Simulation summary

At the r²SCAN level, an O vacancy near the interface of amorphous HfO2 on amorphous SiO2 (0.3 Å into the amorphous HfO2 from interface 1) (remark: one site in one model; a metastable level in HSE06; a lower structure may be missing; the same calculation in HSE06 missed its lab check) shows a +2/+1 trap level above the valence band edge of amorphous HfO2 of 3.11 eV.